{"formula": "PtGa", "sg": "P63/mmc, #194", "case": "cell parameters taken from PtSn", "xc": "DFT (r2SCAN)", "ρ(300 K) [micro-ohm cm]": 18.3}
{"formula": "Ba2Cu3", "sg": "R-3m, #166", "xc": "DFT (r2SCAN)", "remark": "doubtful", "ρ(300 K) [micro-ohm cm]": 36.0}
{"formula": "Y2ZnNiB2N2", "sg": "P-4m2", "xc": "DFT (PBEsol)", "ρ(300 K) [micro-ohm cm]": 19.6}
{"formula": "C40 TaSi2", "sg": "P6422, #181", "lab value": "resistivity = 38 μΩ cm (CrSi2 type)", "xc": "DFT (r2SCAN)", "ρ(300 K) [micro-ohm cm]": 29.9}
{"formula": "Pt3Cu", "sg": "I4/mmm, #139", "xc": "DFT (PBEsol)", "ρ(300 K) [micro-ohm cm]": 20.3}
{"formula": "LaAg4Zn2", "sg": "I4/mmm", "case": "on the lattice of LaAg4Al2", "xc": "DFT (PBEsol)", "ρ(300 K) [micro-ohm cm]": 22.0}
{"formula": "Mg5Li", "sg": "P-62m, #189", "xc": "DFT (r2SCAN)", "ρ(300 K) [micro-ohm cm]": 6.2}
{"formula": "Ba2CuZnGe2", "sg": "P-6m2", "case": "on the lattice of Ba2CuZnSn2", "xc": "DFT (PBEsol)", "ρ(300 K) [micro-ohm cm]": 89.2}
{"formula": "Mg2ScAu", "sg": "F-43m", "xc": "DFT (PBEsol)", "ρ(300 K) [micro-ohm cm]": 27.9}
{"formula": "TiWNi2Zn2", "sg": "P-3m1, #164", "xc": "DFT (r2SCAN)", "ρ(300 K) [micro-ohm cm]": 29.5}
{"formula": "ordered Zr0.75Hf0.25N", "sg": "Pmm2, #25", "xc": "DFT (r2SCAN)", "ρ(300 K) [micro-ohm cm]": 20.3}
{"formula": "Pt5RuGe2Si", "sg": "Amm2, #38", "xc": "DFT (r2SCAN)", "ρ(300 K) [micro-ohm cm]": 43.0}